Computed values

We ran an optimally tuned hybrid (PBE-based) on CsCl-type thallium(I) chloride and found that its optimally tuned α_SR is 35.8 % and its WF spread Ω for the orbital used to tune the hybrid is 1.82 Å².
We ran an optimally tuned hybrid (PBE-based) on AlTl2KF6 (Fm-3m) and found that its optimally tuned α_SR is 62.9 % and its WF spread Ω for the orbital used to tune the hybrid is 1.96 Å².
When AcCuCl4 (I41/a) is calculated with an optimally tuned hybrid (PBE-based), the optimally tuned α_SR is 34.0 % and the WF spread Ω for the orbital used to tune the hybrid is 1.76 Å².
When InBeCuS3 (Cc) is calculated with an optimally tuned hybrid (PBE-based), the optimally tuned α_SR is 25.5 % and the WF spread Ω for the orbital used to tune the hybrid is 4.66 Å².
When Bi2Ca2Sr (P-3m1) is calculated with an optimally tuned hybrid (PBE-based), the optimally tuned α_SR is 35.1 % and the WF spread Ω for the orbital used to tune the hybrid is 4.25 Å².
When ordered Mg0.75Zn0.25Se (I-42m) is calculated with an optimally tuned hybrid (PBE-based), the optimally tuned α_SR is 41.9 % and the WF spread Ω for the orbital used to tune the hybrid is 2.26 Å².
We ran an optimally tuned hybrid (PBE-based) on CsH3 (R3m) and found that its optimally tuned α_SR is 36.5 % and its WF spread Ω for the orbital used to tune the hybrid is 2.89 Å².
When SrLi6ON2 (R3m) is calculated with an optimally tuned hybrid (PBE-based), the optimally tuned α_SR is 22.8 % and the WF spread Ω for the orbital used to tune the hybrid is 1.70 Å².
We ran an optimally tuned hybrid (PBE-based) on cristobalite-type boron arsenate (I-4) and found that its optimally tuned α_SR is 33.0 % and its WF spread Ω for the orbital used to tune the hybrid is 1.60 Å².
We ran an optimally tuned hybrid (PBE-based) on PbNa2I4 (I4/mmm) and found that its optimally tuned α_SR is 43.7 % and its WF spread Ω for the orbital used to tune the hybrid is 2.35 Å².
When I-copper tungsten sulfide is calculated with an optimally tuned hybrid (PBE-based), the optimally tuned α_SR is 22.2 % and the WF spread Ω for the orbital used to tune the hybrid is 2.34 Å².
We ran an optimally tuned hybrid (PBE-based) on RbCu2I3 (Cmcm) and found that its optimally tuned α_SR is 45.4 % and its WF spread Ω for the orbital used to tune the hybrid is 2.40 Å².
When CuBS2 (I-42d) is calculated with an optimally tuned hybrid (PBE-based), the optimally tuned α_SR is 24.4 % and the WF spread Ω for the orbital used to tune the hybrid is 3.36 Å².
When ordered Cs0.5Rb0.5Br (Fm-3m) is calculated with an optimally tuned hybrid (PBE-based), the optimally tuned α_SR is 49.0 % and the WF spread Ω for the orbital used to tune the hybrid is 2.09 Å².
When Nb4O5I10 (C2) is calculated with an optimally tuned hybrid (PBE-based), the optimally tuned α_SR is 40.8 % and the WF spread Ω for the orbital used to tune the hybrid is 2.40 Å².
When gallium phosphate (GaPO4) (I-4) is calculated with an optimally tuned hybrid (PBE-based), the optimally tuned α_SR is 36.0 % and the WF spread Ω for the orbital used to tune the hybrid is 1.49 Å².
When SrLu2O4 (Fd-3m) is calculated with an optimally tuned hybrid (PBE-based), the optimally tuned α_SR is 28.7 % and the WF spread Ω for the orbital used to tune the hybrid is 1.24 Å².
When NbRbTeO6 (Imma) is calculated with an optimally tuned hybrid (PBE-based), the optimally tuned α_SR is 20.9 % and the WF spread Ω for the orbital used to tune the hybrid is 1.31 Å².
We ran an optimally tuned hybrid (PBE-based) on BiCaO2Br (I4mm) and found that its optimally tuned α_SR is 41.7 % and its WF spread Ω for the orbital used to tune the hybrid is 2.21 Å².
We ran an optimally tuned hybrid (PBE-based) on GaNaF4 (I4_1/a) and found that its optimally tuned α_SR is 43.6 % and its WF spread Ω for the orbital used to tune the hybrid is 0.67 Å².
We ran an optimally tuned hybrid (PBE-based) on monoclinic sodium antimony disulfide (C2/c) and found that its optimally tuned α_SR is 26.8 % and its WF spread Ω for the orbital used to tune the hybrid is 1.99 Å².
When CsCuO (Cmcm) is calculated with an optimally tuned hybrid (PBE-based), the optimally tuned α_SR is 27.4 % and the WF spread Ω for the orbital used to tune the hybrid is 2.05 Å².
When ZrCaTeO6 (P312) is calculated with an optimally tuned hybrid (PBE-based), the optimally tuned α_SR is 26.2 % and the WF spread Ω for the orbital used to tune the hybrid is 1.50 Å².
We ran an optimally tuned hybrid (PBE-based) on sodium hexafluorohafnate (Na2HfF6) (R3) and found that its optimally tuned α_SR is 46.0 % and its WF spread Ω for the orbital used to tune the hybrid is 0.60 Å².